Simulation summary

HSE predicts that amorphous La65Al22Si13 oxide (remark: a learned potential made the glass) has a calculated E_g (with band tails) of 5.18 eV.
HSE gives amorphous Si₀.₆₄Al₀.₂₁Y₀.₁₅Ox (remark: a learned potential made the glass) a calculated E_g (with band tails) of 5.64 eV.
HSE predicts that amorphous Si-Al-O-N (cation ratio Si:Al = 63:37, N/(N+O) = 0.21) (remark: a learned potential made the glass) has a calculated E_g (with band tails) of 4.92 eV.
HSE gives amorphous SiTaOx (Si:Ta = 79:21) (remark: a learned potential made the glass) a calculated E_g (with band tails) of 5.29 eV.
HSE predicts that amorphous SiAlOx (Si:Al = 80:20) (remark: a learned potential made the glass) has a calculated E_g (with band tails) of 6.08 eV.
r²SCAN gives amorphous Si-Y-Ta-O-N (cation ratio Si:Y:Ta = 39:39:22, N/(N+O) = 0.23) (remark: a learned potential made the glass) a calculated E_g (with band tails) of 3.14 eV.
HSE predicts that amorphous Si-Ti-O-N (cation ratio Si:Ti = 94:6, N/(N+O) = 0.09) (remark: a learned potential made the glass) has a calculated E_g (with band tails) of 4.17 eV.
HSE predicts that amorphous SiLaOx (Si:La = 85:15) (remark: a learned potential made the glass) has a calculated E_g (with band tails) of 5.88 eV.
HSE gives amorphous Si-O-N (N/(N+O) = 0.27) (remark: a learned potential made the glass) a calculated E_g (with band tails) of 4.84 eV.
HSE gives amorphous Si-Al-O-N (cation ratio Si:Al = 72:28, N/(N+O) = 0.33) (remark: a learned potential made the glass) a calculated E_g (with band tails) of 4.55 eV.
HSE gives amorphous Si₀.₆₂Al₀.₃₃Ti₀.₀₅Ox (remark: a learned potential made the glass) a calculated E_g (with band tails) of 5.24 eV.
HSE predicts that amorphous Mg₀.₅₇Si₀.₄₃Ox (remark: a learned potential made the glass) has a calculated E_g (with band tails) of 5.37 eV.
HSE gives amorphous Mg₀.₆Al₀.₃₂Si₀.₀₈Ox (remark: a learned potential made the glass) a calculated E_g (with band tails) of 4.64 eV.
r²SCAN gives amorphous Si-Y-Ti-O-N (cation ratio Si:Y:Ti = 64:28:8, N/(N+O) = 0.17) (remark: a learned potential made the glass) a calculated E_g (with band tails) of 2.50 eV.
HSE gives amorphous Si₀.₅₉Y₀.₄₁Ox (remark: a learned potential made the glass) a calculated E_g (with band tails) of 5.87 eV.
HSE predicts that amorphous SiLaOx (Si:La = 76:24) (remark: a learned potential made the glass) has a calculated E_g (with band tails) of 6.03 eV.
HSE gives amorphous Si-Ta-O-N (cation ratio Si:Ta = 79:21, N/(N+O) = 0.21) (remark: a learned potential made the glass) a calculated E_g (with band tails) of 4.11 eV.
HSE gives amorphous Si-Ta-Y-O-N (cation ratio Si:Ta:Y = 58:28:14, N/(N+O) = 0.36) (remark: a learned potential made the glass) a calculated E_g (with band tails) of 3.63 eV.
r²SCAN predicts that amorphous La₀.₅₉Si₀.₄₁Ox (remark: a learned potential made the glass) has a calculated E_g (with band tails) of 4.30 eV.
HSE gives amorphous Al₀.₅Si₀.₂₆La₀.₂₄Ox (remark: a learned potential made the glass) a calculated E_g (with band tails) of 5.54 eV.
HSE gives amorphous Si-Al-O-N (cation ratio Si:Al = 60:40, N/(N+O) = 0.4) (remark: a learned potential made the glass) a calculated E_g (with band tails) of 4.61 eV.
HSE predicts that amorphous Al₀.₅₅Si₀.₄₅Ox (remark: a learned potential made the glass) has a calculated E_g (with band tails) of 5.44 eV.
r²SCAN predicts that amorphous Al50La45Si5 oxide (remark: a learned potential made the glass) has a calculated E_g (with band tails) of 4.16 eV.
HSE predicts that amorphous Si₀.₃₈Al₀.₃₂Mg₀.₃Ox (remark: a learned potential made the glass) has a calculated E_g (with band tails) of 5.34 eV.
r²SCAN predicts that amorphous Al₀.₅Si₀.₅Ox (remark: a learned potential made the glass) has a calculated E_g (with band tails) of 4.55 eV.
HSE predicts that amorphous Si71Mg29 oxide (remark: a learned potential made the glass) has a calculated E_g (with band tails) of 5.47 eV.
HSE gives amorphous La₀.₅₉Al₀.₃₂Si₀.₀₉Ox (remark: a learned potential made the glass) a calculated E_g (with band tails) of 5.11 eV.
HSE gives amorphous Si59Ta30La11 oxide (remark: a learned potential made the glass) a calculated E_g (with band tails) of 5.08 eV.
HSE predicts that amorphous Al₀.₅La₀.₄Si₀.₁Ox (remark: a learned potential made the glass) has a calculated E_g (with band tails) of 5.30 eV.
r²SCAN gives amorphous Si51Al31Y18 oxynitride with 37% N (remark: a learned potential made the glass) a calculated E_g (with band tails) of 3.61 eV.
HSE gives amorphous Al₀.₅Si₀.₃₅La₀.₁₅Ox (remark: a learned potential made the glass) a calculated E_g (with band tails) of 5.46 eV.
r²SCAN gives amorphous Si-Y-O-N (cation ratio Si:Y = 65:35, N/(N+O) = 0.27) (remark: a learned potential made the glass) a calculated E_g (with band tails) of 3.53 eV.